Calculations on Hf2PtSe4S2 in Cm with r2SCAN+D3(BJ) yield a calculated bandgap energy of 1.1 eV.

With HSE06+D3, we obtain for a sheet of InGa3Se3S in Pm (1 layer) a calculated bandgap energy of 2.7 eV.

With HSE06 hybrid DFT, we obtain for a (11$\bar{2}$0)-cut slab of Ga1 O2 V1 (roughly 8 angstroms thick, using the ordered phase's crystallographic axes, outermost gallium atoms replaced by indium) (remark: doubtful) a calculated bandgap energy of 0.0 eV.

Calculations on a two-dimensional (2D) nanosheet of rhombohedral Ge2 P2 Sr1 in R$\bar{3}$m, #166 (1-layer) with HISS yield a calculated bandgap energy of 1.5 eV.

Calculations on hexagonal Cu1 Ni3 Y2 in P6$_{3}$/mmc, #194 with GGA-PBEsol yield a calculated bandgap energy of 0.0 eV.

Calculations on GeSeO in P31 with AM05 yield a calculated bandgap energy of 1.5 eV.

Calculations on the (001) surface of UB12 in Fm-3m (3.7 Å film) with r2SCAN+rVV10 yield a calculated bandgap energy of 0.0 eV. Experimentally, bulk UB12 (cubic UB12 type, Fm-3m) has a band gap of 0 eV (a metal, no gap).

Calculations on trigonal Cl6 Mn2 Pb1 in P$\bar{3}$1m, #162 with HSE12s yield a calculated bandgap energy of 4.6 eV.

Calculations on the (100) surface of Sc3Pt2Al in Immm (7.1 Å film) with r2SCAN+SOC yield a calculated bandgap energy of 0.0 eV.

With HSE06 hybrid DFT, we obtain for monoclinic Cu7 Ni3 in C2/m, #12 a calculated bandgap energy of 0.0 eV.

With GGA-PBEsol, we obtain for the (1 0 1) surface plane of tetragonal Al3 Ru2 Zn1 in P4/mmm, #123 (thickness t = 11.7 Å) a calculated bandgap energy of 0.0 eV.

Calculations on monoclinic Ga1 In1 Te3 in C2, #5 with HISS+SOC yield a calculated bandgap energy of 1.3 eV.

With PBEsol+DMFT, we obtain for the (11$\bar{2}$0) surface plane of rhombohedral Fe1 Ir2 Pd1 in R3m, #160 (thickness t = 5.4 Å) a calculated bandgap energy of 0.0 eV.

With HSE06 hybrid DFT, we obtain for the (1 1 0) surface plane of monoclinic Ga1 In2 N5 Sc2 in C2/m, #12 (thickness t = 12.1 Å) a calculated bandgap energy of 1.6 eV.

With DFT-LDA, we obtain for a (100)-cut slab of Ni2 Y1 Zn4 (~10 Å thick, indexed on the ordered crystal's axes) a calculated bandgap energy of 0.0 eV.

Calculations on tetragonal Mo1 Ta6 W1 in I4/mmm, #139 with r2SCAN meta-GGA yield a calculated bandgap energy of 0.0 eV.